First-principles data

formula  symmetry  system  method  result
FeCo9  P-6m2, #187  -  PET-OMat-S (machine-learned potential)  bulk elastic modulus 132 GPa
(001) TiAl surface  I4_1/amd, #141  6.6-Å-thick slab  GGA-PBEsol  specific surface energy 1.84 J m-2
NiB4  R-3m  P substituting for B (7-fold site), 1 in 52  HSE06 hybrid DFT  electronic density of states near the Fermi level (within about 0.4 eV) 0.111 states/eV per atom
Pd9Au2Zn  P4/mmm, #123  Co at the Pd position (site 1 of 4), site fraction 1/18  r2SCAN meta-GGA  electronic density of states near the Fermi level (within about 0.4 eV) 0.911 states/eV per atom; spin polarization around the Fermi energy -12.64 %; total magnetization of the cell 4.189 μ_B; maximum atom-resolved spin moment 2.313 μ_B